LDA gives a neutral Ti-site vacancy (V_Ti) (site 1 of 3) in Ti4CN3 [Pmmm] (32-atom cell, from the pure elements) a defect formation enthalpy ΔH_f of 5.5 eV.
GGA-PBE gives the (110) surface of magnesium oxide (MgO) (11.9 Å film) a surface energy γ of 2.1 J/m^2. When MgO (Fm-3m) is measured, the surface energy is 1.2 J/m² (298 K).
PBE+D3(BJ) predicts that a neutral S interstitial in Sn2S3Se [P-1] (24-atom cell) has a largest atomic shift in the host crystal of 1.463 Å.
SCAN gives rubidium hexafluorosilicate (Rb2SiF6) [Fm-3m] a theoretical maximum gap around the Fermi energy of 8.247 eV and a theoretical highest occupied to lowest unoccupied eigenvalue gap of 8.247 eV.
GGA-PBEsol predicts that the (100) surface of Ba2PdO3 [Immm] (9.7 Å film) (remark: doubtful: it includes the strain energy of another functional's geometry) has a surface energy γ of 1.1 J/m^2.
PET-OMat-S (machine-learned potential) predicts that YbNaS2 [R-3m] has an enthalpy of formation of -1.9 eV per atom.
GGA-PBE gives Li2PtH4 [I4/mmm] (remark: doubtful) a hole eff. mass (directional harmonic avg.) of 1.264 m0.
GGA-PBEsol gives a neutral Mg-site vacancy (V_Mg) in ZnMgSe2 [R-3m] (28-atom cell, from the pure elements) a defect formation enthalpy ΔH_f of 3.5 eV.
LDA gives the (11-20) surface of Ga2InAs2Sb [P3m1] (8.5 Å film) an ionisation energy of 5.0 eV.
GGA-PBE predicts that a neutral Sb-site vacancy (V_Sb) (next to 6 Se) in a sheet of Sb2Se2Te (under -1.5% of biaxial strain in its plane, 35-atom cell) (remark: doubtful) has an E_vac − E_F of 5.5 eV.
r²SCAN predicts that Sn8KRbP6O24 [R3] has an enthalpy of formation of -2.1 eV per atom.
GGA-PBE gives the (010) surface of AgAlSSe [Cc] (12.5 Å film) a conduction band minimum below the vacuum level of 4.1 eV.
GGA-PBE gives Zn3Si2GeN6 [P31m] an elastic stiffness constant C44 of 69.99 GPa, a Poisson's ratio (Voigt–Reuss–Hill average) of 0.271, a longitudinal sound velocity v_l (polycrystalline) of 7.317 km/s, a transverse wave speed c_T in a polycrystalline solid of 4.100 km/s and a Θ_D (elastic) of 608.0 K.
HSE predicts that a two-dimensional structure of SbAs3N4 (remark: doubtful) has an ionisation energy of 5.4 eV.
LAK predicts that neutral antisite S on the Se sublattice (S_Se) (site 1 of 3) in W2Ta2S5Se3 [Cm] (24-atom cell, from the pure elements) (remark: doubtful: it includes the strain energy of another functional's geometry) has a defect formation enthalpy ΔH_f of -0.8 eV.
PBE+D3(BJ) predicts that the (110) surface of Si2N2O [Cmc21] (18.9 Å film) (remark: doubtful: it includes the strain energy of another functional's geometry) has a surface energy γ of 2.0 J/m^2.
PBE+D3(BJ) gives Al2In4Se3S3 [Cm] a mean interatomic distance between aluminum and its 4 nearest neighbouring atoms of 2.495 Å.
SevenNet-0 (machine-learned potential) predicts that the (110) surface of lithium cobalt oxide (LiCoO2) [P4/mmm] (4.2 Å film) has a surface energy γ of 0.3 J/m^2.
GGA-PBE predicts that substitutional Fe (Fe_Ag) in silver (Ag) (12.5% Fe) (remark: doubtful) has a DOS within ~0.4 eV of E_F of 0.704 states/eV per atom and a spin polarisation near the Fermi level of -56.76 %.
GGA-PBEsol predicts that the (001) surface of BiZn [Pbca] (8.3 Å film) has an average distance from each atom to its closest neighbor of 2.614 Å, a slab thickness d between the centres of the outermost atoms of 6.239 Å and a shortest nearest-neighbor distance of 2.522 Å.
r²SCAN gives the (010) surface of Sb4SeTe5 [C2/m] (4.2 Å film) (remark: doubtful: it includes the strain energy of another functional's geometry) a surface energy γ of 0.1 J/m^2.
GGA-PBE gives Nb substituting for W (Nb_W) in Ni3W2Si Laves phase (8.33% Nb) a length of lattice vector a of 4.760 Å, a c-axis length of 7.560 Å, a mean dopant–neighbour distance over the 16 closest atoms of 2.808 Å and a ΔV/V (per-atom volumes) of 0.558 %.
SevenNet-l3i5 (machine-learned potential) predicts that Hf substituting for Ti in Ge2TiSnO6 [R3m] (1 in 4) has an energy of substitution of -1.6 eV.
GGA-PBE predicts that InAl3P3As [Amm2] (remark: doubtful: it includes the strain energy of another functional's geometry) has a formation energy referenced to the Amm2 phases of In4P3As and Al4P3As of 27.05 meV/atom.